Calculated properties

formula & space group & method & remark & E_mix (ref. Fe₂CoPd₈ and Mn₂CoPd₈, both C2/m) [meV/atom] \\
\hline
MnFeCoPd8 & Cm & DFT-r2SCAN & doubtful: it includes the strain energy of another functional's geometry & 1.419 \\